Ni₆Ge₂Si(101̄0) surface in P6̄2m, 22.2 Å film
functional: HSE12s
mean density of states in a window of roughly ±0.2 eV centred on E_F: 0.269 states/eV per atom

ordered W₀.₅Mo₁.₅N in P4̄m2, neutral Mo_W, 24-atom cell, from the pure elements
functional: rVV10
remark: doubtful: it includes the strain energy of another functional's geometry
energy of formation: -0.34 eV

Ta₂NbCo₉(0001) surface in R3̄m, 6.2 Å film
functional: r²SCAN
mean density of states in a window of roughly ±0.2 eV centred on E_F: 0.759 states/eV per atom
spin polarisation in the vicinity of the Fermi level: -31.56 %
maximum local spin moment: 1.333 μ_B

YWN₃ in Pm
functional: DD-RSH-CAM
computed max. energy gap near E_F: 2.191 eV
computed energy separation between the highest filled and lowest empty states: 2.191 eV

WMo₃Se₄Te₄ in Pmm2, In_Mo (site 3 of 3), 1 in 6
functional: rVV10
remark: doubtful: the moment doesn't fit the electron count, so bands are partly filled on this k-mesh
net magnetic moment of the simulation cell (spin only): 0.635 μ_B
maximum local spin moment: 0.145 μ_B

GaAlSe₃, two-dimensional (2D) nanosheet
functional: HSE06
computed max. energy gap near E_F: 2.751 eV
computed energy separation between the highest filled and lowest empty states: 2.751 eV

ZnGaAlSe₃Te in P1
functional: LDA
computed max. energy gap near E_F: 1.451 eV
computed energy separation between the highest filled and lowest empty states: 1.451 eV

Cd₂Hg₃STe₄(010) surface in Cm, 6.8 Å film
functional: r2SCAN+D4
VBM depth below vacuum: 5.37 eV

TiSn₂PtS₈ in P3̄m1, In_Sn, 1 in 6
functional: LAK
remark: doubtful: it includes the strain energy of another functional's geometry
ΔE_sub: 0.72 eV

YRhPdZn in F-43m
functional: PBEsol
remark: without LO-TO splitting
ω_max(Γ): 194 cm^-1

Hf₃Ni₄Si₄ in Immm, Y_Hf (6-fold site), 1 in 9
functional: r²SCAN
ΔE_sub: 0.01 eV

In2Al2As3Sb in P3m1
functional: DD-r2SCANH
computed max. energy gap near E_F: 1.007 eV
computed energy separation between the highest filled and lowest empty states: 1.007 eV

Mg₅Rh₄Ga₂ in P1̄
functional: LDA
mean density of states in a window of roughly ±0.4 eV centred on E_F: 0.271 states/eV per atom

Na₅NpO₆ in C2/m, neutral V_Na (site 2 of 3), 36-atom cell
functional: HSE06
net magnetic moment of the simulation cell (spin only): 1 μ_B
maximum local spin moment: 0.137 μ_B

AgMnO₄(010) surface in P2₁/c, 8.3 Å film
functional: r²SCAN
VBM depth below vacuum: 6.66 eV

Sr2LaTe3, (11-20) film, about 9 Å thick ({110} on the underlying cubic axes), with Pb for the outermost Sr
functional: r²SCAN
VBM depth below vacuum: 3.76 eV